Within rev-vdW-DF2, CH₃C(C)CHCCH₃ on the (0001) surface of ruthenium is found to have a minimum bond length from adsorbed-species carbon to surface ruthenium of 1.97 angstrom, a minimum bond length from adsorbed-species hydrogen to surface ruthenium of 1.99 angstrom and a longest intra-adsorbate C-C bond length of 1.51 angstrom.